An O atom (of a hydroxyl; neighbours Zn at 2.03 Å (which has 4 O), In at 2.19 Å (5 O), Zn at 2.42 Å (5 O); H at 0.977 Å; 0.98 Å from the defect) at interstitial H (charge +1; as a hydroxyl; nearest metals Ga at 2.3 Å, Zn at 2.5 Å, Zn at 2.5 Å, In at 2.6 Å and Zn at 2.7 Å) in InGaZnO$_{4}$ with an amorphous structure (1 eV broadening, energy scale calibrated to ZnO's measured peak) was studied in r²SCAN with half a core hole (remark: such values missed their lab check; a learned potential made the glass), where its O K-edge absorption threshold (taken at a cross-section of 0.25 Mb) equals 533.22 eV, its centre of gravity of the oxygen K-edge X-ray absorption spectrum over 528–548 eV equals 539.69 eV, its O K-edge XANES peak energy (peak 1 of 2) equals 536.3 eV and its O K-edge photoabsorption peak location (no. 2 of 2) equals 540.1 eV.